Sr2InRuO6 (space group Fm-3m) by r2SCAN => electron density of states mass 3.2 m_e, effective density of conduction states at 300 K 1.4e+20 per cm³, distance to the next conduction band of its spin 0.25 eV, hole mass 2.0 m_e, hole density of states mass 3.1 m_e, effective density of valence states at 300 K 1.4e+20 per cm³
MoNd2O6 (space group I4_1/acd, tetragonal) by r2SCAN => mean Bader charge (Nd) 2.23 e, mean Bader charge (Mo) 2.76 e, mean Bader charge (O) -1.20 e